First-principles data

uncovered (110) face of molybdenum, band of the Mo-O stretch of O bonded to C and three Mo (mixed with the skeletal bend at Mo bonded to 10 Mo and O; the lower in wavenumber of 2 such; one mode per cell) at the reacting site before the step OMe* → H2C=O* + H* (earlier: OMe is adsorbed alone), 1.1 nm² cell
functional: r²SCAN+rVV10
remark: not checked against measurements
IR band intensity per simulation cell (electric field along the surface normal): 0.1 km/mol